Calculated properties

1. InGaZnO₄ with an amorphous structure, 15 O atoms (those within 4 Å of the defect) at an O vacancy holding one H (charge +1; as H on metal; the missing O was bonded to 1 In, 1 Ga and 2 Zn; nearest metals Ga at 1.9 Å, In at 2.3 Å, Zn at 2.6 Å, Zn at 3.1 Å and In at 3.6 Å): r2SCAN (remark: not checked against measurements; a learned potential made the glass; includes a lasting rearrangement of the glass; without the cell's charged background, about 0.2 eV higher per unit of positive charge) mean initial-state O 1s binding-energy shift (relative to the same atoms without the defect) -0.05 eV